First-principles data

According to r2SCAN+D3(BJ), a neutral tungsten-site vacancy (site 3 of 3) in trigonal W3TaS5Se3 (P3m1) (36-atom cell) has a mean outward shift of the defect site's first shell of neighbours of 0.024 Å and a largest shift of a host atom of 0.171 Å.

According to HSE06, a sheet of Mo2SeTe3 (Cm) (1 layer) has a calculated smallest direct gap of 1.580 eV and a hole mass (harmonic mean over directions) of 0.608 m_e.

At the PBEsol level, tetragonal Au12Pd3V (P4/mmm) shows a density of states within about 0.4 eV of the Fermi level of 0.536 states/eV per atom, a spin polarisation near the Fermi level of 27.42 % and a largest spin moment on one atom of 2.303 μB.

At the LDA level, neutral antisite hafnium on the gallium sublattice (12-fold site) in trigonal Ga4Co2Hf3 (P3) (27-atom cell, from the pure elements) (remark: doubtful: it includes the strain energy of another functional's geometry) shows a formation energy of 0.74 eV.

According to PET-OMat-S (machine-learned potential), palladium-site copper in monoclinic Al11PdLa (C2/m) (1 in 4) has a substitution energy of 1.47 eV.

According to BEEF-vdW, the monoclinic Cu2AgAu2Pd2(0 0 1) surface (C2/m) (5.9 Å film) (remark: doubtful) has a density of states within about 0.2 eV of the Fermi level of 0.322 states/eV per atom.

According to r2SCAN+SOC, tetragonal AuIrTi4 (P4/mmm) has a density of states within about 0.2 eV of the Fermi level of 0.453 states/eV per atom.

According to AM05, calcium-site cadmium in monoclinic In3AgAu2YCa2 (Cm) (1 in 6) (remark: doubtful: it includes the strain energy of another functional's geometry) has a substitution energy of 1.43 eV.

At the N12 level, rhombohedral Ni6Pt (R-3) (remark: doubtful: it includes the strain energy of another functional's geometry) shows a formation energy of -0.04 eV per atom.

At the SCAN+rVV10 level, a (110) film of Cs2In2As2S (about 12 Å thick (on the ordered crystal's own axes), with Rb for the outermost Cs) shows an ionization potential of 3.72 eV.

At the r2SCAN+D3(BJ) level, orthorhombic niobium disulfide (Cmcm) (remark: doubtful: a missing or small moment may come from starting with too little spin, or none) shows a density of states within about 0.4 eV of the Fermi level of 0.690 states/eV per atom.

According to r²SCAN, the tetragonal PtCeSi(1 0 0) surface (I4_1md) (4.1 Å film) has a mean distance to the nearest neighbour of 2.551 Å, a distance between the film's outermost nuclei of 2.997 Å and a shortest distance between two atoms of 2.363 Å.

At the HSE06 level, the (10-10) surface of RhPd (P-3m1) (9.4 Å film) shows a calculated band gap of 0.00 eV.

According to r2SCAN+rVV10+SOC, rhombohedral uranyl fluoride (R-3m) has a hole mass (harmonic mean over directions) of 3.439 m_e.

At the HSE06 level, platinum-site gold in tetragonal PtRb3H5 (P4/mbm) (1 in 4) shows a substitution energy of 2.70 eV.

According to r²SCAN, the orthorhombic K5H4F(1 0 0) surface (Immm) (5.9 Å film) has a surface energy of 0.37 J/m².